DFT results

Task: estimate the transition-state theory on rev-vdW-DF2//r²SCAN+rVV10 result for the reaction C4H7O* → C3H7* + CO* at a full inhibitor layer of butanal (bound by butanal → C4H7O* + ½ H2; 5.4 per nm²) on bare Pt(111) (1.67 nm² cell) (remark: r2SCAN+rVV10 missed its lab check on layers' densities and losses; the reference surface relaxed to a lower form; with estimated vibrations).
Answer: 250 °C rate constant in the forward direction, as log10(k/s⁻¹) -2.2

Q: What does transition-state theory on rev-vdW-DF2//r²SCAN+rVV10 give for the reaction C2H5O* → C2H4 + OH* at a full inhibitor layer of ethanol (bound by EtOH + OH* → C2H5O* + H2O; 5.7 per nm²) on wurtzite CoO(0001) with 5.7 bridging OH per nm² (a model of cobalt's native oxide) (1.40 nm² cell) (remark: r2SCAN+rVV10 missed its lab check on layers' densities and losses; the initial surface has a lower form; the reference surface relaxed to a lower form; this method nearly closes the oxide's gap; with estimated vibrations)?
A: The 250 °C rate constant in the forward direction, as log10(k/s⁻¹) is -4.2.

Task: estimate the transition-state theory on rev-vdW-DF2//r²SCAN+rVV10 result for the reaction 2 CH3SO3* → C2H6SO3* + SO3* at a full inhibitor layer of methanesulfonic acid (bound by MeSO3H → CH3SO3* + ½ H2; 5.6 per nm²) on bare (100) face of TiN (surface cell area 1.78 nm²) (remark: r2SCAN+rVV10 missed its lab check on layers' densities and losses; with estimated vibrations).
Answer: 250 °C rate constant in the forward direction, as log10(k/s⁻¹) -11.6

Task: estimate the transition-state theory on rev-vdW-DF2//r²SCAN+rVV10 result for the reaction C4H9S* → C4H8 + S* + H* at a full inhibitor layer of butanethiol (bound by BuSH + NH2* → C4H9S* + NH3; 3.8 per nm²) on monoclinic HfO2(001) (aminated, bridging NH2: 3.8 nm⁻², bridging OH: 3.8 nm⁻²) (surface cell area 1.06 nm²) (remark: r2SCAN+rVV10 missed its lab check on layers' densities and losses; a higher saddle may lie on the way; other bonds change too; the slab has a lower form; with estimated vibrations).
Answer: 250 °C rate constant in the forward direction, as log10(k/s⁻¹) -12.7

Q: What does transition-state theory on optB88-vdW//r²SCAN+rVV10 give for the reaction C3H7O* → C3H7* + O* at a full inhibitor layer of isopropanol (bound by iPrOH → C3H7O* + ½ H2; 3.4 per nm²) on pristine Cu(111) (surface cell area 1.48 nm²) (remark: r2SCAN+rVV10 missed its lab check on layers' densities and losses; with estimated vibrations)?
A: The 250 °C rate constant in the forward direction, as log10(k/s⁻¹) is -2.5.